Calculated properties

YZn₂Si [No. 38] by r²SCAN => energy of formation -0.4 eV per atom
Ti₄RuIrSi₄ [No. 12] by optB88-vdW => energy of formation -0.7 eV per atom
ScLu₂AlO₆ [No. 12], on the lattice of ScIn2AlO6 by HSE06+BSE (remark: doubtful) => binding energy of the lowest direct exciton 0.558 eV, refractive index at 589 nm with excitons 2.060
GeSi9 [Imm2] by r2SCAN0 => calculated band gap 1.8 eV
MgLaAgIn [F-43m] by PET-OMAD-S (machine-learned potential) => volume 24 Å³ per atom
Mg2PtAg [Fm-3m] by BEEF-vdW => volume 17 Å³ per atom
Na3Ba2CaP2Sb [Amm2] by r²SCAN => lowest optical phonon at the zone centre (negative if imaginary) 61.49 cm⁻¹, mean electronic relative permittivity 7.699, long-wavelength refractive index (mean over directions) 2.775
Ca₃InN [No. 221] by r²SCAN (remark: without LO-TO splitting) => top optical phonon 287 cm⁻¹